Simulation summary

r²SCAN run on Hf3Pd2Ga4 in C2/m finished: unscreened free-electron (Drude) plasma energy = 3.34 eV, lowest bare plasma energy over all polarisations = 2.80 eV, lowest-energy plasmon = 15.97 eV, solar absorptance at zero transmittance = 45 %, visible light transmittance of a 10 nm film = 27 %, energy width ΔE of the hyperbolic window = 0.00 eV
r²SCAN run on orthorhombic Ca4AlGe3 in Pmm2, no. 25 finished: unscreened free-electron (Drude) plasma energy = 2.44 eV, lowest bare plasma energy over all polarisations = 0.84 eV, lowest-energy plasmon = 13.20 eV, solar absorptance at zero transmittance = 58 %, visible light transmittance of a 10 nm film = 33 %, energy width ΔE of the hyperbolic window = 0.49 eV
r²SCAN run on orthorhombic HfZr2Rh5 in Pbam, no. 55 finished: unscreened free-electron (Drude) plasma energy = 3.05 eV, lowest bare plasma energy over all polarisations = 2.75 eV, lowest-energy plasmon = 10.28 eV, solar absorptance at zero transmittance = 43 %, visible light transmittance of a 10 nm film = 20 %, energy width ΔE of the hyperbolic window = 0.00 eV
r²SCAN run on rhombohedral La4PtAg2In in R-3m, no. 166 finished: unscreened free-electron (Drude) plasma energy = 3.45 eV, lowest bare plasma energy over all polarisations = 3.13 eV, lowest-energy plasmon = 11.21 eV, plasmonic FOM (−Re ε/Im ε) at 633 nm = 0.07, solar absorptance at zero transmittance = 42 %, visible light transmittance of a 10 nm film = 27 %
r²SCAN run on monoclinic Y3Ni4Sn2 in C2/m, no. 12 finished: unscreened free-electron (Drude) plasma energy = 3.07 eV, lowest bare plasma energy over all polarisations = 2.46 eV, lowest-energy plasmon = 13.75 eV, plasmonic FOM (−Re ε/Im ε) at 633 nm = 0.20, solar absorptance at zero transmittance = 43 %, visible light transmittance of a 10 nm film = 31 %
r²SCAN run on Ti5In in P-62m finished: unscreened free-electron (Drude) plasma energy = 2.51 eV, lowest-energy plasmon = 14.62 eV, plasmonic FOM (−Re ε/Im ε) at 633 nm = 0.08, solar absorptance at zero transmittance = 40 %, visible light transmittance of a 10 nm film = 21 %, interband ε2 averaged over 800–2500 nm = 45
r²SCAN run on Li2CdPb in F-43m finished: unscreened free-electron (Drude) plasma energy = 2.82 eV, lowest-energy plasmon = 9.99 eV, solar absorptance at zero transmittance = 45 %, visible light transmittance of a 10 nm film = 18 %, interband ε2 averaged over 800–2500 nm = 28
r²SCAN run on NbFe4Pt in F-43m finished: unscreened free-electron (Drude) plasma energy = 2.83 eV, lowest-energy plasmon = 16.65 eV, plasmonic FOM (−Re ε/Im ε) at 633 nm = 0.01, solar absorptance at zero transmittance = 38 %, visible light transmittance of a 10 nm film = 16 %, interband ε2 averaged over 800–2500 nm = 60